PBEsol gives Ta2CrRu3 in No. 166 a ρ_calc of 13.56 g cm⁻³, an average nearest-neighbor distance ⟨dNN⟩ of 2.572 angstrom, a cell parameter a of 5.105 angstrom, a c-axis length of 11.67 angstrom and an average distance d_avg from Ru to the 12 nearest atoms of 2.712 angstrom.

HSE06 predicts that Ni6ZnCdO14 in R3 has a ρ_calc of 5.288 g cm⁻³, an average nearest-neighbor distance ⟨dNN⟩ of 1.845 angstrom, a cell parameter a of 7.362 angstrom, a c-axis length of 15.13 angstrom, an average distance d_avg from Zn to the 4 nearest atoms of 2.023 angstrom and an average distance d_avg from Cd to the 4 nearest atoms of 2.119 angstrom.

HSE06 predicts that Ti3Sn5O16 in No. 5 has a ρ_calc of 6.122 g cm⁻³, an average nearest-neighbor distance ⟨dNN⟩ of 1.939 angstrom, a cell parameter a of 9.329 angstrom, a cell length b of 11.35 angstrom, a c-axis length of 6.893 angstrom and a β (conventional cell) of 132.4 deg.

r²SCAN gives Ir6NiRu in No. 65 a ρ_calc of 19.75 g cm⁻³, an average nearest-neighbor distance ⟨dNN⟩ of 2.685 angstrom, an average distance d_avg from Ni to the 12 nearest atoms of 2.690 angstrom and an average distance d_avg from Ru to the 12 nearest atoms of 2.694 angstrom.

r²SCAN predicts that TaMo2Si4 in No. 38 has a ρ_calc of 8.134 g cm⁻³, an average nearest-neighbor distance ⟨dNN⟩ of 2.617 angstrom, a cell parameter a of 4.569 angstrom, a cell length b of 4.567 angstrom, a c-axis length of 18.98 angstrom and an average distance d_avg from Mo to the 10 nearest atoms of 2.692 angstrom.

r²SCAN predicts that Zr5Al in No. 189 has a ρ_calc of 6.046 g cm⁻³, an average nearest-neighbor distance ⟨dNN⟩ of 3.072 angstrom, a cell parameter a of 5.496 angstrom, a c-axis length of 5.072 angstrom and an average distance d_avg from Zr to the 12 nearest atoms of 3.157 angstrom.

rev-vdW-DF2 gives SiGe2Sb3Te9 in Cm a ρ_calc of 6.270 g cm⁻³, an average nearest-neighbor distance ⟨dNN⟩ of 2.910 angstrom, a cell parameter a of 7.145 angstrom, a cell length b of 12.36 angstrom, a c-axis length of 10.40 angstrom and a β (conventional cell) of 103.3 deg.

r²SCAN predicts that Sr2Cu3S3O2 in Imm2 has a ρ_calc of 4.626 g cm⁻³, an average nearest-neighbor distance ⟨dNN⟩ of 2.253 angstrom, a cell parameter a of 3.744 angstrom, a cell length b of 4.500 angstrom, a c-axis length of 21.05 angstrom and an average distance d_avg from O to the 2 nearest atoms of 2.103 angstrom.